DFT results

DFT (r2SCAN) gives orthorhombic Ir2NdB2 [Fddd] a frequency of the highest phonon mode of 811 cm⁻¹.

HSE06+SOC gives monoclinic Pd2Ni2Zr3Sb4 [Pm] a 300 K intrinsic carrier concentration of 4.7e+20 cm⁻³, a 600 K intrinsic carrier concentration of 5.5e+20 cm⁻³ and a 900 K intrinsic carrier concentration of 6.7e+20 cm⁻³.

DFT (r2SCAN) predicts that orthorhombic Ir5Ba6O16 [Cmce] (remark: has imaginary modes) has a most negative phonon frequency of -34 cm⁻¹.

r2SCAN+rVV10 gives trigonal In2Y2SeS3 [P3m1] a vibrational Helmholtz free energy at 50 K of 25 meV/atom, a vibrational Helmholtz free energy at 100 K of 18 meV/atom, a vibrational Helmholtz free energy at 200 K of -7 meV/atom, a vibrational Helmholtz free energy at 298 K of -44 meV/atom, a vibrational Helmholtz free energy at 600 K of -200 meV/atom and a vibrational Helmholtz free energy at 1000 K of -467 meV/atom.